We ran Tersoff (force field) on Si7Ge (P-43m) (+2.4% biaxial strain in the (001) plane) and found that its energy relative to the unstrained cell is 9.985 meV/atom and its mean in-plane stress, positive in tension is 3.235 GPa.
We ran PBE on a two-dimensional crystal of HfTaSe₂Te₂ (uniaxial ε = +4% along the shortest lattice translation) and found that its calculated band gap is 0.00 eV.